First-principles data

tetragonal InNi<sub>4</sub>Si<sub>3</sub>Y<sub>2</sub> (P-4m2, tetragonal) by DFT-r2SCAN => density of states within about 0.2 eV of the Fermi level 0.546 states/eV per atom
hexagonal NbTe (niobium monotelluride) (P6<sub>3</sub>/mmc, hexagonal), +2% equibiaxial strain in (11-20) by WC => density of states within about 0.2 eV of the Fermi level 0.616 states/eV per atom, mean Fermi velocity 3.386 10⁵ m/s, energy relative to the unstrained cell 9.045 meV/atom, mean in-plane stress, positive in tension 2.769 GPa
Y2Ni3ZnGe4 (P-4m2) by DFT-HSE06 => density of states within about 0.2 eV of the Fermi level 0.272 states/eV per atom
tetragonal In<sub>2</sub>La<sub>2</sub>OSc<sub>2</sub> (I4/mmm, tetragonal) by SG4 (remark: doubtful: the average over energy may be far from the value at the Fermi level itself, and can even change the other way) => density of states within about 0.2 eV of the Fermi level 0.656 states/eV per atom